Relaxed structures from a DFT study of Ga on Al's site next to Hf on Al's site in Al2O3 (C2/m)

They can include metastable forms and reference structures, such as a clean host or a free molecule. Learned potentials proposed many of the starting structures, and made any amorphous part.

A periodic cell (Al74GaHfO114, charge +1), relaxed in HSE06:
190
Lattice="1.3653 11.6324 -5.4461 -10.4372 5.8162 -5.4461 3.1706 7.2702 10.8922" pbc="T T T"
Al -8.4 14.537 -9.28
Al -8.41 17.44 -9.278
O -8.023 11.649 -7.58
O -8.007 14.548 -7.574
O -8.015 17.452 -7.572
Al -5.2 13.102 -7.063
Al -5.194 15.982 -7.05
O -4.22 11.692 -6.75
O -4.252 14.54 -6.767
Al -8.369 10.213 -6.471
Al -8.338 13.106 -6.444
Al -2.414 14.537 -6.442
Al -8.329 16.002 -6.439
O -6.536 10.256 -5.803
O -0.584 11.63 -5.814
O -6.492 13.105 -5.813
O -6.493 16.006 -5.812
O -6.503 18.906 -5.786
O -8.584 8.718 -5.087
O -2.549 10.188 -5.099
O -8.491 11.652 -5.074
O -2.575 13.092 -5.076
O -8.483 14.552 -5.082
O -2.578 15.996 -5.076
Al -6.639 5.71 -4.462
Al -0.731 10.175 -4.459
Al -6.651 11.738 -4.457
Al -6.652 14.582 -4.452
Al -0.766 13.08 -4.45
Al -6.661 17.46 -4.435
Al -6.665 20.362 -4.429
Hf -6.631 8.722 -4.333
O -4.637 8.726 -4.072
O 1.097 10.171 -4.123
O -4.799 11.625 -4.113
O 1.066 13.059 -4.123
O -4.811 14.554 -4.132
O -4.815 17.461 -4.123
Al -3.76 7.22 -3.811
Al -3.761 10.232 -3.808
Al -3.876 13.104 -3.838
Al -3.877 16.007 -3.837
O -6.952 4.313 -3.312
O -1.074 8.722 -3.323
O -1.082 11.621 -3.317
O -6.954 13.137 -3.312
O -1.052 14.541 -3.317
O -6.966 16.013 -3.311
O -6.97 18.912 -3.306
O -6.972 21.814 -3.307
O -6.995 7.105 -3.219
O -7.001 10.338 -3.215
O -3.463 4.36 -2.129
O -3.452 7.26 -2.1
O -3.454 10.196 -2.097
O -3.47 13.096 -2.133
O -3.47 15.998 -2.136
O -3.471 18.907 -2.131
Al -0.68 5.828 -1.614
Al -0.668 8.731 -1.614
Al -0.666 11.634 -1.612
Al -6.563 13.111 -1.604
Al -0.669 14.541 -1.61
Al -6.563 16.005 -1.606
Al -0.659 17.447 -1.619
Al -6.555 18.903 -1.606
Al -6.555 21.809 -1.608
Al -6.55 7.226 -1.512
Al -6.549 10.23 -1.511
O -5.646 8.727 -1.393
O 0.252 4.372 -1.329
O -5.607 5.788 -1.292
O 0.264 7.277 -1.325
O 0.27 10.182 -1.325
O -5.608 11.67 -1.292
O 0.271 13.089 -1.328
O -5.624 14.556 -1.318
O 0.273 15.991 -1.325
O -5.621 17.452 -1.322
O -5.622 20.357 -1.326
Al -3.773 5.803 -0.978
Al -3.773 8.728 -0.983
Al -3.773 11.654 -0.978
Al 2.105 13.086 -0.992
Al -3.79 14.549 -1
Al -3.785 17.449 -1.003
Al -3.788 20.351 -0.995
O -1.955 2.91 -0.36
O -1.96 5.821 -0.359
O -1.955 8.73 -0.361
O -1.952 11.64 -0.358
O -7.855 13.083 -0.364
O -1.958 14.541 -0.369
O -1.955 17.446 -0.384
O -7.868 10.18 -0.34
O -3.955 7.283 0.364
O -3.953 10.175 0.366
O 1.952 11.638 0.367
O -3.941 13.088 0.368
O 1.951 14.543 0.359
O -3.947 15.988 0.356
O -3.945 18.906 0.352
O -3.939 21.805 0.365
Al -2.13 4.37 0.997
Al -2.116 7.277 0.998
Al -2.113 10.177 0.998
Al -8.026 11.637 1.008
Al -2.113 13.081 0.993
Al -2.114 15.98 0.963
Al -2.11 18.901 0.965
O -0.298 4.387 1.323
O -0.279 7.282 1.324
O -6.176 8.728 1.299
O -0.276 10.182 1.323
O -6.181 11.624 1.324
O -0.276 13.086 1.323
O -6.17 14.54 1.329
O -0.281 15.991 1.326
O -6.167 17.447 1.33
O -0.276 18.898 1.327
O -6.167 20.358 1.319
Al 0.56 2.907 1.622
Al 0.651 5.83 1.617
Al -5.238 7.277 1.618
Al 0.661 8.731 1.612
Al -5.237 10.176 1.619
Al 0.66 11.633 1.612
Al -5.243 13.079 1.6
Al 0.66 14.539 1.608
Al -5.229 15.993 1.612
Al 0.66 17.444 1.604
Al -5.231 18.903 1.6
O -2.439 5.825 2.127
O -2.433 8.727 2.13
O -2.433 11.629 2.131
O -2.431 14.538 2.121
O -2.464 17.441 2.061
O -2.433 20.335 2.127
O 1.072 2.908 3.3
O 1.056 5.817 3.32
O 1.068 8.721 3.316
O -4.837 10.172 3.32
O 1.07 11.624 3.315
O -4.85 13.07 3.31
O 1.07 14.532 3.311
O -4.841 15.999 3.334
O 1.048 17.44 3.313
O 1.089 20.36 3.314
Al -2.022 8.716 3.832
Al -2.018 11.612 3.831
Al -2.013 14.5 3.81
Ga -2.004 17.459 3.801
O -1.09 7.265 4.126
O -1.085 10.165 4.125
O -6.992 11.632 4.127
O -1.081 13.061 4.125
O -7.006 14.539 4.116
O -1.078 15.933 4.171
Al -5.158 11.616 4.448
Al 0.766 13.072 4.445
Al -5.187 14.511 4.417
Al 0.773 15.982 4.446
Al 0.776 18.908 4.444
Al 0.742 4.366 4.453
Al 0.75 7.272 4.453
Al 0.755 10.172 4.452
O -3.316 8.718 5.079
O 2.584 10.176 5.083
O -3.314 11.613 5.081
O 2.595 13.075 5.082
O -3.327 14.474 5.051
O 2.592 15.992 5.078
O 0.589 5.814 5.813
O 0.595 8.719 5.81
O 0.596 11.627 5.811
O -5.305 13.076 5.816
O 0.629 14.519 5.796
Al 2.424 8.726 6.441
Al -3.473 10.139 6.439
Al 2.427 11.629 6.44
Al 2.445 14.536 6.432
O -1.634 10.166 6.769
O -1.622 13.092 6.779
Al -0.693 8.714 7.058
Al -0.694 11.615 7.058
O 2.104 7.27 7.575
O 2.109 10.179 7.571
O 2.1 13.091 7.57
Al 2.505 7.266 9.277
Al 2.493 10.18 9.277

A periodic cell (Al74GaHfO114, charge -1), relaxed in HSE06:
190
Lattice="1.3653 11.6324 -5.4461 -10.4372 5.8162 -5.4461 3.1706 7.2702 10.8922" pbc="T T T"
Al -8.407 17.445 -9.281
O -8.014 14.55 -7.568
O -8.017 17.455 -7.572
O -8.094 11.656 -7.488
Al -5.225 13.032 -7.086
Al -5.192 15.977 -7.064
O -4.269 11.599 -6.775
O -4.28 14.505 -6.783
Al -8.314 10.18 -6.412
Al -8.336 13.095 -6.416
Al -2.44 14.521 -6.443
Al -8.317 15.996 -6.444
O -0.594 11.643 -5.795
O -6.496 13.086 -5.809
O -6.489 15.995 -5.82
O -6.491 18.903 -5.823
O -6.525 10.165 -5.726
O -8.498 8.708 -5.065
O -2.589 13.083 -5.071
O -8.477 14.544 -5.07
O -2.583 15.991 -5.084
O -2.538 10.188 -5.02
O -8.495 11.641 -5.029
Al -6.643 5.848 -4.454
Al -6.645 14.529 -4.458
Al -6.653 17.444 -4.459
Al -6.658 20.364 -4.461
Al -6.659 8.74 -4.423
Al -0.725 10.177 -4.422
Al -6.66 11.614 -4.446
Al -0.753 13.082 -4.443
O -4.812 17.446 -4.152
O 1.111 10.169 -4.118
O -4.817 11.628 -4.111
O 1.086 13.083 -4.114
O -4.807 14.545 -4.125
O -4.832 8.726 -4.01
Al -3.837 7.285 -3.86
Al -3.877 10.177 -3.833
Al -3.888 13.082 -3.834
Al -3.872 15.998 -3.839
O -6.959 4.398 -3.324
O -6.986 7.273 -3.305
O -0.994 8.709 -3.299
O -7 10.179 -3.277
O -1.041 11.637 -3.298
O -6.962 13.083 -3.315
O -1.069 14.539 -3.304
O -6.963 15.988 -3.326
O -6.963 18.903 -3.336
O -3.45 18.952 -2.254
O -3.481 4.344 -2.132
O -3.452 7.264 -2.141
O -3.46 10.185 -2.126
O -3.487 13.084 -2.128
O -3.471 16.012 -2.129
Al -0.666 2.908 -1.592
Al -0.614 5.81 -1.583
Al -6.556 7.26 -1.615
Al -0.648 8.732 -1.593
Al -6.568 10.168 -1.593
Al -0.648 11.638 -1.598
Al -6.573 13.076 -1.61
Al -0.688 14.539 -1.587
Al -6.564 15.99 -1.618
Al -0.671 17.467 -1.618
Al -6.564 18.92 -1.622
Al -6.59 21.846 -1.639
O -5.63 17.455 -1.382
O -5.66 20.403 -1.421
O 0.275 4.34 -1.27
O -5.619 5.805 -1.329
O 0.263 7.287 -1.266
O -5.626 8.715 -1.308
O 0.28 10.187 -1.302
O -5.635 11.623 -1.314
O 0.272 13.096 -1.304
O -5.639 14.527 -1.34
O 0.236 16.003 -1.287
Al -3.806 17.54 -1.103
Al -3.83 20.419 -1.11
Al -3.771 5.811 -1.017
Al -3.778 8.719 -1.02
Al -3.792 11.63 -0.995
Al 2.113 13.088 -0.995
Al -3.801 14.537 -0.986
O -1.97 2.9 -0.36
O -1.947 5.807 -0.365
O -1.953 8.728 -0.366
O -7.877 10.186 -0.368
O -1.948 11.619 -0.363
O -7.875 13.082 -0.368
O -1.979 14.478 -0.351
O -1.996 17.556 -0.413
O -4.031 19.072 0.088
O -3.935 7.268 0.33
O -4.085 15.91 0.341
O -3.951 21.872 0.326
O -3.943 10.172 0.355
O 1.96 11.632 0.368
O -3.958 13.048 0.37
O 1.961 14.536 0.363
Al -2.22 19.075 0.854
Al -2.121 4.355 0.996
Al -2.113 7.264 0.985
Al -2.106 10.162 0.986
Al -8.03 11.643 0.985
Al -2.101 13.035 0.982
O -0.289 4.358 1.345
O -0.28 7.272 1.345
O -6.191 8.747 1.283
O -0.26 10.173 1.328
O -6.197 11.638 1.309
O -0.248 13.085 1.346
O -6.218 14.503 1.325
Hf -2.241 16.156 1.314
O -6.132 17.484 1.316
O -0.356 18.873 1.349
O -6.071 20.282 1.345
O -0.178 15.992 1.383
Al -5.258 7.284 1.521
Al 0.651 2.905 1.618
Al 0.648 5.812 1.631
Al 0.671 8.718 1.621
Al -5.249 10.194 1.573
Al 0.679 11.623 1.629
Al -5.246 13.079 1.614
Al -5.343 15.982 1.622
Al -4.97 18.816 1.635
Al -5.223 21.782 1.606
Al 0.727 14.513 1.657
Al 0.7 17.48 1.667
O -3.186 17.898 1.857
O -2.428 5.816 2.123
O -2.418 8.719 2.115
O -2.408 11.593 2.124
O 3.437 16.014 2.105
O -2.471 20.445 2.087
O -2.462 14.346 2.228
O 1.037 2.916 3.326
O 1.026 5.817 3.338
O 1.06 8.722 3.331
O -4.847 10.231 3.272
O 1.098 11.622 3.33
O -4.864 13.096 3.319
O 1.167 14.505 3.349
O -4.876 15.98 3.313
O 1.045 20.336 3.314
O 1.095 17.431 3.367
Al -2.008 8.749 3.81
Al -2.009 11.648 3.828
Ga -2.009 17.225 3.766
Al -1.973 14.556 3.923
O -1.103 7.286 4.137
O -1.072 10.191 4.121
O -7.011 11.653 4.106
O -7.007 14.538 4.136
O -1.043 13.063 4.15
Al -5.17 11.661 4.449
Al 0.725 4.363 4.46
Al 0.735 7.274 4.463
Al 0.761 10.184 4.467
Al 0.79 13.074 4.495
Al -5.158 14.545 4.463
O -0.892 15.782 4.498
Al 0.852 15.948 4.526
Al 0.723 18.881 4.482
O -3.316 8.806 5.026
O 2.592 10.161 5.09
O -3.313 11.665 5.065
O 2.627 13.054 5.101
O -3.327 14.541 5.106
O 2.63 15.996 5.115
O 0.573 5.839 5.821
O 0.565 8.72 5.832
O 0.62 11.616 5.831
O -5.315 13.097 5.81
O 0.717 14.465 5.9
Al 2.396 8.719 6.449
Al -3.491 10.252 6.408
Al 2.472 11.644 6.459
Al 2.527 14.492 6.5
O -1.647 10.192 6.757
O -1.624 13.102 6.766
Al -0.694 11.639 7.05
Al -0.758 8.714 7.061
O 2.073 7.269 7.579
O 2.145 10.181 7.584
O 2.157 13.056 7.617
Al 2.484 7.284 9.284

A periodic cell (Al74GaHfO114, charge +1), relaxed in DD-r2SCAN (33.2% exact exchange):
190
Lattice="1.3586 11.5454 -5.41 -10.3475 5.7727 -5.41 3.1359 7.2159 10.82" pbc="T T T"
Al -8.331 17.308 -9.217
O -7.946 11.56 -7.53
O -7.931 14.437 -7.524
O -7.94 17.319 -7.522
Al -5.154 13.002 -7.016
Al -5.149 15.86 -7.003
O -4.181 11.601 -6.709
O -4.211 14.428 -6.724
Al -8.294 10.136 -6.428
Al -8.263 13.006 -6.401
Al -2.389 14.426 -6.399
Al -8.255 15.88 -6.396
O -6.476 10.179 -5.763
O -0.573 11.542 -5.773
O -6.433 13.006 -5.772
O -6.434 15.884 -5.771
O -6.444 18.763 -5.746
O -8.512 8.651 -5.056
O -2.525 10.11 -5.069
O -8.411 14.442 -5.05
O -8.419 11.564 -5.043
O -2.551 12.992 -5.045
O -2.554 15.873 -5.045
Al -6.582 5.663 -4.432
Al -0.721 10.096 -4.431
Al -6.594 11.65 -4.427
Al -0.757 12.98 -4.421
Al -6.595 14.472 -4.423
Al -6.604 17.328 -4.406
Al -6.608 20.208 -4.401
Hf -6.571 8.655 -4.301
O 1.09 10.093 -4.094
O -4.756 11.536 -4.085
O 1.06 12.959 -4.094
O -4.77 14.444 -4.103
O -4.773 17.329 -4.094
O -4.589 8.659 -4.044
Al -3.719 7.162 -3.785
Al -3.721 10.155 -3.782
Al -3.838 13.005 -3.813
Al -3.839 15.885 -3.812
O -6.896 4.277 -3.29
O -1.068 8.654 -3.302
O -1.075 11.531 -3.295
O -6.899 13.038 -3.29
O -1.046 14.43 -3.295
O -6.911 15.892 -3.289
O -6.915 18.769 -3.285
O -6.917 21.649 -3.285
O -6.941 7.044 -3.197
O -6.946 10.264 -3.193
O -3.428 4.325 -2.115
O -3.417 7.203 -2.086
O -3.419 10.118 -2.083
O -3.435 12.996 -2.119
O -3.436 15.876 -2.122
O -3.437 18.764 -2.117
Al -0.676 5.783 -1.604
Al -0.665 8.664 -1.604
Al -0.662 11.545 -1.602
Al -6.511 13.012 -1.593
Al -0.666 14.43 -1.599
Al -6.511 15.884 -1.595
Al -0.655 17.315 -1.609
Al -6.503 18.76 -1.596
Al -6.503 21.644 -1.598
Al -6.498 7.168 -1.502
Al -6.497 10.153 -1.501
O -5.599 8.66 -1.39
O 0.252 4.337 -1.323
O -5.559 5.741 -1.285
O 0.264 7.221 -1.319
O 0.269 10.103 -1.319
O -5.56 11.582 -1.285
O 0.271 12.99 -1.322
O -5.576 14.445 -1.311
O 0.273 15.869 -1.319
O -5.573 17.32 -1.315
O -5.574 20.203 -1.319
Al -3.741 5.757 -0.971
Al -3.741 8.66 -0.977
Al -3.74 11.566 -0.971
Al 2.09 12.986 -0.986
Al -3.756 14.438 -0.993
Al -3.752 17.316 -0.996
Al -3.755 20.196 -0.988
O -1.938 2.886 -0.356
O -1.942 5.775 -0.354
O -1.938 8.662 -0.357
O -1.935 11.551 -0.354
O -7.79 12.984 -0.359
O -1.94 14.43 -0.364
O -1.938 17.313 -0.379
O -7.802 10.102 -0.336
O -3.914 18.762 0.347
O -3.925 7.227 0.359
O -3.923 10.096 0.361
O 1.934 11.549 0.362
O -3.91 12.988 0.363
O 1.934 14.432 0.353
O -3.916 15.867 0.351
O -3.909 21.639 0.36
Al -2.114 4.335 0.99
Al -2.101 7.22 0.991
Al -2.098 10.099 0.99
Al -7.962 11.548 1
Al -2.098 12.982 0.986
Al -2.099 15.859 0.957
Al -2.095 18.756 0.959
O -0.298 4.352 1.315
O -0.279 7.225 1.316
O -6.127 8.661 1.292
O -0.276 10.104 1.316
O -6.132 11.535 1.317
O -0.276 12.987 1.316
O -6.122 14.429 1.323
O -0.281 15.87 1.319
O -6.119 17.314 1.323
O -0.276 18.754 1.319
O -6.118 20.203 1.312
Al 0.556 2.884 1.609
Al 0.647 5.785 1.606
Al -5.194 7.221 1.607
Al 0.657 8.664 1.601
Al -5.192 10.099 1.608
Al 0.656 11.544 1.601
Al -5.199 12.979 1.589
Al 0.657 14.428 1.596
Al -5.185 15.871 1.602
Al 0.656 17.311 1.593
Al -5.187 18.76 1.59
Al -5.184 21.642 1.601
O -2.448 17.308 2.049
O -2.426 5.779 2.113
O -2.42 8.66 2.116
O -2.42 11.541 2.117
O -2.418 14.428 2.107
O -2.42 20.18 2.113
O 1.066 2.884 3.275
O 1.048 5.772 3.297
O 1.061 8.654 3.294
O -4.796 10.093 3.297
O 1.063 11.535 3.292
O -4.808 12.97 3.287
O 1.062 14.421 3.287
O -4.798 15.877 3.312
O 1.04 17.308 3.29
O 1.082 20.205 3.291
Al -2.012 8.649 3.806
Al -2.008 11.523 3.805
Al -2.002 14.39 3.785
Ga -1.995 17.327 3.777
O -1.083 7.209 4.096
O -1.079 10.087 4.095
O -6.937 11.543 4.097
O -1.074 12.961 4.095
O -6.95 14.428 4.086
O -1.074 15.814 4.141
Al 0.734 4.332 4.423
Al 0.741 7.215 4.423
Al 0.746 10.094 4.422
Al -5.118 11.527 4.418
Al 0.757 12.973 4.415
Al -5.146 14.4 4.388
Al 0.763 15.861 4.417
Al 0.766 18.764 4.414
O -3.292 8.65 5.047
O -3.289 11.524 5.049
O 2.571 12.975 5.049
O -3.303 14.361 5.02
O 2.568 15.87 5.046
O 2.56 10.098 5.051
O 0.578 5.769 5.772
O 0.584 8.652 5.769
O 0.585 11.538 5.77
O -5.268 12.975 5.774
O 0.619 14.408 5.754
Al 2.398 8.659 6.397
Al -3.451 10.06 6.395
Al 2.401 11.54 6.397
Al 2.419 14.425 6.387
O -1.627 10.087 6.725
O -1.614 12.992 6.736
Al -0.69 8.647 7.011
Al -0.691 11.526 7.011
O 2.077 7.214 7.525
O 2.081 10.101 7.521
O 2.071 12.992 7.52
Al 2.474 7.209 9.215
Al 2.463 10.102 9.215

A periodic cell (Al74GaHfO114, charge -1), relaxed in DD-r2SCAN (33.2% exact exchange):
190
Lattice="1.3586 11.5454 -5.41 -10.3475 5.7727 -5.41 3.1359 7.2159 10.82" pbc="T T T"
Al -8.329 17.316 -9.219
O -7.941 14.442 -7.517
O -7.943 17.325 -7.522
O -8.026 11.571 -7.437
Al -5.184 12.932 -7.04
Al -5.15 15.856 -7.017
O -4.235 11.505 -6.737
O -4.242 14.394 -6.74
Al -8.244 10.104 -6.371
Al -8.267 12.998 -6.372
Al -2.417 14.412 -6.4
Al -8.245 15.877 -6.4
O -0.586 11.556 -5.755
O -6.44 12.987 -5.768
O -6.432 15.875 -5.779
O -6.433 18.761 -5.783
O -6.465 10.088 -5.694
O -2.562 15.87 -5.052
O -8.427 8.645 -5.035
O -2.516 10.113 -4.988
O -8.424 11.553 -4.997
O -2.569 12.983 -5.04
O -8.408 14.435 -5.038
Al -6.589 5.805 -4.426
Al -6.603 8.673 -4.396
Al -0.717 10.101 -4.392
Al -6.605 11.528 -4.419
Al -0.747 12.984 -4.414
Al -6.591 14.421 -4.429
Al -6.598 17.314 -4.43
Al -6.603 20.212 -4.433
O 1.103 10.094 -4.088
O -4.778 11.54 -4.083
O 1.078 12.985 -4.085
O -4.768 14.437 -4.096
O -4.773 17.315 -4.122
O -4.793 8.659 -3.98
Al -3.803 7.23 -3.832
Al -3.843 10.1 -3.808
Al -3.854 12.985 -3.808
Al -3.837 15.878 -3.813
O -6.907 4.366 -3.302
O -6.934 7.219 -3.284
O -0.99 8.644 -3.277
O -6.945 10.103 -3.258
O -1.036 11.55 -3.275
O -6.91 12.986 -3.293
O -1.065 14.43 -3.281
O -6.912 15.869 -3.304
O -6.911 18.763 -3.313
O -3.419 18.81 -2.237
O -3.45 4.31 -2.118
O -3.42 7.208 -2.125
O -3.428 10.108 -2.113
O -3.455 12.986 -2.115
O -3.438 15.892 -2.115
Al -0.666 2.886 -1.582
Al -0.614 5.768 -1.572
Al -6.507 7.205 -1.605
Al -0.648 8.667 -1.582
Al -6.518 10.091 -1.585
Al -0.647 11.552 -1.587
Al -6.524 12.978 -1.6
Al -0.687 14.431 -1.576
Al -6.515 15.87 -1.608
Al -0.672 17.338 -1.606
Al -6.514 18.779 -1.611
Al -6.54 21.683 -1.628
O -5.586 17.324 -1.376
O -5.613 20.251 -1.414
O 0.27 4.308 -1.263
O -5.574 5.76 -1.322
O 0.259 7.234 -1.257
O -5.581 8.65 -1.301
O 0.277 10.112 -1.295
O -5.589 11.536 -1.309
O 0.27 12.999 -1.297
O -5.594 14.419 -1.334
O 0.233 15.885 -1.281
Al -3.778 17.407 -1.091
Al -3.799 20.266 -1.101
Al -3.741 5.766 -1.009
Al -3.748 8.654 -1.012
Al -3.762 11.543 -0.988
Al 2.095 12.991 -0.988
Al -3.77 14.429 -0.979
O -1.957 2.877 -0.355
O -1.933 5.762 -0.36
O -1.939 8.663 -0.361
O -7.813 10.11 -0.365
O -1.933 11.532 -0.359
O -7.811 12.985 -0.363
O -1.982 17.427 -0.405
O -1.964 14.369 -0.345
O -4.002 18.928 0.089
O -3.908 7.213 0.327
O -4.058 15.799 0.336
O -3.923 21.709 0.321
O -3.915 10.096 0.35
O 1.941 11.545 0.363
O -3.93 12.951 0.364
O 1.943 14.427 0.358
Al -2.205 18.934 0.851
Al -2.109 4.322 0.99
Al -2.101 7.209 0.979
Al -2.093 10.085 0.979
Al -7.968 11.556 0.977
Al -2.088 12.936 0.975
O -0.292 4.325 1.338
O -0.282 7.217 1.338
O -6.144 8.681 1.276
O -0.262 10.096 1.321
O -6.151 11.551 1.301
O -0.249 12.986 1.339
O -6.172 14.394 1.317
Hf -2.225 16.034 1.31
O -6.087 17.356 1.309
O -0.358 18.73 1.343
O -6.025 20.131 1.338
O -0.173 15.871 1.374
Al -5.216 7.23 1.514
Al 0.646 2.884 1.607
Al 0.641 5.768 1.62
Al 0.664 8.652 1.611
Al -5.207 10.118 1.563
Al 0.673 11.534 1.618
Al -5.204 12.981 1.602
Al 0.723 14.402 1.646
Al -5.305 15.864 1.609
Al -4.928 18.677 1.627
Al -5.18 21.621 1.595
Al 0.696 17.348 1.656
O -3.16 17.775 1.858
O -2.417 5.772 2.111
O -2.407 8.654 2.101
O -2.396 11.504 2.11
O 3.4 15.894 2.091
O -2.459 20.297 2.073
O -2.451 14.23 2.215
O -4.808 10.155 3.25
O 1.028 2.895 3.303
O 1.018 5.774 3.315
O 1.05 8.658 3.309
O 1.088 11.535 3.308
O -4.826 12.998 3.296
O 1.153 14.399 3.329
O -4.839 15.862 3.288
O 1.083 17.3 3.345
O 1.033 20.182 3.291
Ga -2.001 17.094 3.744
Al -2.001 8.685 3.785
Al -2.001 11.564 3.802
Al -1.964 14.451 3.894
O -1.1 7.233 4.108
O -1.069 10.117 4.092
O -6.959 11.566 4.077
O -1.039 12.969 4.123
O -6.955 14.43 4.106
Al 0.714 4.331 4.431
Al 0.723 7.219 4.433
Al 0.749 10.108 4.438
Al -5.133 11.574 4.419
Al -5.121 14.437 4.431
Al 0.778 12.977 4.467
O -0.893 15.672 4.473
Al 0.839 15.83 4.5
Al 0.711 18.738 4.453
O -3.294 8.741 4.995
O -3.292 11.579 5.033
O 2.565 10.085 5.059
O 2.6 12.957 5.069
O -3.305 14.434 5.072
O 2.604 15.877 5.084
O 0.561 5.796 5.779
O 0.551 8.655 5.791
O 0.607 11.53 5.791
O -5.28 13.001 5.769
O 0.702 14.359 5.859
Al 2.367 8.653 6.405
Al -3.471 10.177 6.364
Al 2.443 11.558 6.416
Al 2.498 14.385 6.456
O -1.643 10.117 6.713
O -1.62 13.004 6.724
Al -0.759 8.649 7.014
Al -0.694 11.552 7.003
O 2.043 7.214 7.529
O 2.114 10.105 7.534
O 2.126 12.96 7.567
Al 2.451 7.23 9.223

A periodic cell (Al74GaHfO114, charge +1), relaxed in r2SCAN:
190
Lattice="1.3651 11.64 -5.4524 -10.4439 5.82 -5.4524 3.1743 7.275 10.9047" pbc="T T T"
Al -8.415 17.45 -9.289
O -8.023 11.654 -7.589
O -8.009 14.555 -7.584
O -8.017 17.461 -7.582
Al -5.206 13.107 -7.072
Al -5.2 15.99 -7.058
O -4.223 11.696 -6.76
O -4.256 14.546 -6.777
Al -8.371 10.217 -6.479
Al -8.342 13.112 -6.453
Al -2.417 14.544 -6.451
Al -8.334 16.01 -6.448
O -6.54 10.259 -5.806
O -0.584 11.636 -5.819
O -6.496 13.111 -5.818
O -6.497 16.014 -5.817
O -6.507 18.916 -5.792
O -8.589 8.722 -5.095
O -2.552 10.193 -5.107
O -8.496 11.658 -5.081
O -2.578 13.098 -5.084
O -8.489 14.56 -5.089
O -2.581 16.004 -5.084
Al -6.645 5.712 -4.467
Al -0.732 10.179 -4.463
Al -6.656 11.743 -4.462
Al -0.767 13.087 -4.454
Al -6.657 14.589 -4.456
Al -6.666 17.47 -4.439
Al -6.67 20.374 -4.433
Hf -6.637 8.726 -4.328
O -4.643 8.73 -4.08
O 1.096 10.176 -4.127
O -4.804 11.631 -4.118
O 1.066 13.067 -4.127
O -4.816 14.562 -4.136
O -4.819 17.471 -4.127
Al -3.763 7.222 -3.818
Al -3.765 10.237 -3.815
Al -3.877 13.111 -3.843
Al -3.878 16.015 -3.842
O -6.96 4.315 -3.316
O -1.078 8.725 -3.326
O -1.085 11.626 -3.32
O -6.962 13.143 -3.316
O -1.058 14.548 -3.32
O -6.975 16.022 -3.314
O -6.978 18.922 -3.309
O -6.98 21.826 -3.31
O -7.006 7.105 -3.222
O -7.011 10.345 -3.218
O -3.462 4.36 -2.133
O -3.453 7.263 -2.106
O -3.455 10.199 -2.103
O -3.468 13.102 -2.137
O -3.469 16.006 -2.14
O -3.47 18.918 -2.135
Al -0.68 5.829 -1.616
Al -0.669 8.734 -1.616
Al -0.667 11.64 -1.614
Al -6.568 13.118 -1.606
Al -0.671 14.548 -1.611
Al -6.568 16.014 -1.607
Al -0.661 17.457 -1.621
Al -6.56 18.914 -1.608
Al -6.56 21.822 -1.61
Al -6.555 7.228 -1.514
Al -6.555 10.235 -1.512
O -5.649 8.731 -1.398
O 0.255 4.372 -1.332
O -5.609 5.789 -1.296
O 0.266 7.279 -1.328
O 0.271 10.186 -1.328
O -5.611 11.676 -1.296
O 0.272 13.096 -1.331
O -5.627 14.563 -1.321
O 0.274 15.999 -1.328
O -5.623 17.462 -1.325
O -5.624 20.369 -1.329
Al -3.775 5.804 -0.982
Al -3.774 8.731 -0.987
Al -3.775 11.659 -0.982
Al 2.107 13.093 -0.994
Al -3.791 14.557 -1.002
Al -3.786 17.458 -1.006
Al -3.789 20.362 -0.998
O -1.956 2.91 -0.36
O -1.96 5.823 -0.358
O -1.956 8.733 -0.361
O -1.953 11.645 -0.358
O -7.859 13.09 -0.363
O -1.958 14.548 -0.367
O -1.956 17.455 -0.382
O -7.872 10.185 -0.339
O -3.958 7.286 0.361
O -3.956 10.179 0.363
O 1.953 11.644 0.366
O -3.943 13.094 0.366
O 1.952 14.55 0.357
O -3.949 15.996 0.354
O -3.948 18.916 0.351
O -3.942 21.817 0.363
Al -2.131 4.37 0.999
Al -2.118 7.279 1
Al -2.115 10.182 1
Al -8.031 11.643 1.01
Al -2.115 13.088 0.996
Al -2.116 15.988 0.967
Al -2.112 18.911 0.968
O -0.299 4.387 1.325
O -0.28 7.284 1.326
O -6.18 8.732 1.301
O -0.277 10.186 1.325
O -6.184 11.63 1.326
O -0.277 13.093 1.325
O -6.174 14.548 1.332
O -0.283 16 1.329
O -6.171 17.456 1.333
O -0.278 18.908 1.329
O -6.171 20.369 1.322
Al 0.565 2.907 1.622
Al 0.653 5.832 1.618
Al -5.239 7.28 1.619
Al 0.663 8.735 1.613
Al -5.238 10.181 1.62
Al 0.662 11.639 1.613
Al -5.244 13.086 1.602
Al 0.662 14.546 1.609
Al -5.23 16.001 1.614
Al 0.661 17.453 1.606
Al -5.232 18.913 1.602
Al -5.23 21.82 1.613
O -2.444 5.826 2.13
O -2.438 8.731 2.133
O -2.438 11.635 2.134
O -2.437 14.546 2.125
O -2.47 17.45 2.065
O -2.438 20.346 2.13
O 1.078 2.908 3.302
O 1.061 5.819 3.322
O 1.073 8.725 3.318
O -4.835 10.176 3.322
O 1.074 11.63 3.317
O -4.847 13.078 3.312
O 1.076 14.539 3.313
O -4.837 16.007 3.336
O 1.055 17.45 3.315
O 1.093 20.371 3.316
Al -2.024 8.72 3.836
Al -2.02 11.619 3.835
Al -2.017 14.51 3.816
Ga -2.007 17.467 3.808
O -1.089 7.268 4.129
O -1.084 10.171 4.128
O -6.993 11.638 4.13
O -1.08 13.07 4.129
O -7.006 14.547 4.12
O -1.075 15.941 4.173
Al 0.768 13.08 4.448
Al -5.185 14.52 4.422
Al 0.776 15.992 4.449
Al 0.779 18.917 4.447
Al 0.744 4.367 4.457
Al 0.752 7.275 4.456
Al 0.757 10.177 4.455
Al -5.159 11.622 4.451
O -3.317 8.722 5.086
O 2.586 10.181 5.09
O -3.314 11.619 5.087
O 2.598 13.082 5.089
O -3.328 14.483 5.061
O 2.595 16 5.086
O 0.589 5.816 5.818
O 0.596 8.723 5.815
O 0.596 11.633 5.816
O -5.307 13.083 5.821
O 0.63 14.527 5.801
Al 2.426 8.73 6.45
Al -3.475 10.144 6.447
Al 2.429 11.635 6.449
Al 2.447 14.543 6.441
O -1.635 10.17 6.777
O -1.624 13.098 6.787
Al -0.691 8.718 7.065
Al -0.693 11.62 7.065
O 2.104 7.274 7.585
O 2.108 10.184 7.581
O 2.099 13.098 7.58
Al 2.508 7.269 9.288
Al 2.496 10.184 9.288
